Crystal; System; Theory; Remark; Number of contacts from film O to electrode Mo, normalized by interface area [per nm²]; d_min(O_film–Mo_electrode) [Å]; Mean contact distance between the film's oxygen and the electrode's molybdenum atoms [Å]; Number of contacts from film Zr to electrode Mo, normalized by interface area [per nm²]; d_min(Zr_film–Mo_electrode) [Å]; Mean contact distance between the film's zirconium and the electrode's molybdenum atoms [Å]
a shorted capacitor of polar (Pca21) Hf0.5Zr0.5O2 (001) between Mo(110) electrodes; 4 cation planes thick, ordered alloy, bcc Mo strained to fit the film, abrupt single-domain model, polarization counted from cubic fluorite, at the interface that the polarization points away from; r²SCAN+rVV10; not checked against measurements; 18.9; 2.06; 2.19; 13.9; 2.92; 3.41